When a B-on-C substitution in Ti4C2PSe (P-6m2, no. 187) (1 of 8 replaced) is calculated with HSE06 hybrid DFT, the density of states within about 0.4 eV of the Fermi energy is 0.335 states/eV per atom.
We ran DFT-LDA on the HfPd2P2(11-20) surface (P-3m1, no. 164) (5.8 Å slab) (remark: doubtful: it includes the strain energy of another functional's geometry) and found that its specific surface energy is 1.55 J m-2.
We ran PET-OMAD-S (machine-learned potential) on Ba6As4BiSb (P31m, no. 157) and found that its cell volume per atom is 37.5 A^3/atom.
When a 2D slab of SnZnSeTe (P63mc, no. 186) (number of layers: 1) is calculated with rVV10, the ΔH_f is -0.25 eV/atom.
We ran DFT-LDA on ordered ZrNb1.5Ta0.5Ge2 (Pm, no. 6) (remark: doubtful: it includes the strain energy of another functional's geometry) and found that its ΔH_f is -0.63 eV/atom.
We ran SevenNet-l3i5 (machine-learned potential) on the (100) surface of GaB2P3 (Imm2) (10.1 Å film) and found that its specific surface energy is 0.96 J m-2.
We ran DFT-LDA on a Ge-on-Ta substitution in M-yttrium orthotantalate (1 of 4 replaced) (remark: doubtful: it includes the strain energy of another functional's geometry) and found that its substitution energy is 6.65 eV.
We ran RPA@r²SCAN on Ga2Si2O7 (C2/m, no. 12) and found that its ΔH_f is -2.58 eV/atom.